Crystal & Symmetry & System & Theory & Density of states within about 0.4 eV of the Fermi energy [states/eV per atom] \\
\hline
rhombohedral ReRu & R-3m & - & DFT-LDA & 0.949 \\
orthorhombic NbRu3Al2 & Cmmm & neutral ruthenium-on-niobium antisite defect, 24-atom supercell & GGA-PBEsol & 0.582 \\